a two-atom system of uncharged C and Ir in free space (lowest electronic state found, relative to the separate atoms) was studied in scalar-relativistic ωB97M-V (remark: not checked against measurements; lacks spin-orbit coupling, which matters here), where its interaction energy ΔE$_{int}$ at 0.8 Å equals 123.0 eV, its interaction energy ΔE$_{int}$ at 0.9 Å equals 67.16 eV, its interaction energy ΔE$_{int}$ at 1 Å equals 35.15 eV, its interaction energy ΔE$_{int}$ at 1.1 Å equals 16.49 eV, its interaction energy ΔE$_{int}$ at 1.2 Å equals 5.522 eV and its interaction energy ΔE$_{int}$ at 1.3 Å equals -0.816 eV.
a shorted capacitor of polar (Pca21) Hf0.5Zr0.5O2 (001) between C-ended TaC(111) electrodes (8 cation planes thick, ordered alloy, rock-salt TaC strained to fit the film, single domain, polarization counted from cubic fluorite) was studied in r2SCAN+rVV10 (remark: not checked against measurements), where its mean out-of-plane polar cation–anion off-centring in the bulk material equals 0.29 Å.